Computed values

crystal & symmetry & system & method & result \\
\hline
PbSiGe6 & I-4, tetragonal & (001) plane strained biaxially by +1% & hybrid DFT (HSE06) & strain energy E_s 1.845 meV per atom; mean in-plane stress (negative in compression) 1.189 GPa \\
C54 TiSi2 & Fddd & -1.6% biaxial strain in the (100) plane & mBEEF & DOS within ~0.2 eV of E_F 0.332 states/eV per atom \\
ScPt5S & P4/mmm & - & DFT (r2SCAN) & DOS within ~0.2 eV of E_F 0.422 states/eV per atom \\
MgInAl & Imma & - & hybrid DFT (HSE06) & V/N 22.5 A^3/atom \\
InGa4P5 & R3m & - & PET-OMat-S (machine-learned potential) & G_VRH 43.80 GPa; Hill-averaged Young's modulus 109.0 GPa; C11 134.6 GPa; C12 41.51 GPa; C13 34.39 GPa; C33 151.8 GPa \\
MgHfRuRh intermetallic & F-43m, cubic & - & hybrid DFT (HSE06) & computed band gap 0.00 eV \\
CuSnPTe & R3m & - & DFT (PBEsol) & V/N 25.3 A^3/atom \\
Be2HgSSe2 & Cmc21, orthorhombic & - & DFT (PBEsol) & wavenumber of the lowest-lying optical phonon at the Brillouin zone centre (negative if imaginary) 42.53 cm^-1; average electronic part of the relative permittivity 7.377; directionally averaged long-wavelength refractive index 2.716 \\